formula	space group	method	remark	result
PdTeO3	P21/m	r2SCAN+rVV10	-	cell parameter a 3.883 Å; lattice constant b 6.236 Å; c lattice constant 6.383 Å; crystallographic density D_x 6.215 g/cm3; average nearest-neighbor distance 1.931 Å; angle between the a and c axes of the conventional cell 102.8 °
orthorhombic H5AsCl2	Imm2	rev-vdW-DF2	doubtful	m_h* (harmonic average over directions) 2.171 m_0